First-principles data

[r²SCAN] low-density amorphous InGaZnO4 (4.75 g/cm³), In atom (bonded to 4 O; to 5 O without the defect; 2.86 Å from the defect) at an O vacancy (charge +2; the missing O was bonded to 2 In and 1 Zn; nearest metals Zn at 2.4 Å, Zn at 2.8 Å, In at 2.9 Å, Ga at 3.9 Å and Zn at 4.0 Å) (remark: not checked against measurements; a learned potential made the glass; includes a lasting rearrangement of the glass; without the cell's charged background, about 0.2 eV higher per unit of positive charge; with the core hole its sign may differ): initial-state ΔBE(In 1s) vs. the In mean in the defect-free film = 0.16 eV, initial-state contribution to the In 1s binding energy shift, referenced to the same atom with no defect present = 0.06 eV